Simulation summary

* Rb₂Li₂Zn₂TeS₃ (space group C2): HSE06 excess enthalpy over a mechanical mixture of I4̄m2 RbLiZnTe₂ and I4̄m2 RbLiZnS₂ 22.91 meV atom⁻¹
* RbLiZnTeS (space group C222₁): r²SCAN excess enthalpy over a mechanical mixture of I4̄m2 RbLiZnTe₂ and I4̄m2 RbLiZnS₂ 26.06 meV atom⁻¹
* Rb2Li2Zn2Te3S (space group C2): HSE06 excess enthalpy over a mechanical mixture of I4̄m2 RbLiZnTe₂ and I4̄m2 RbLiZnS₂ 18.20 meV atom⁻¹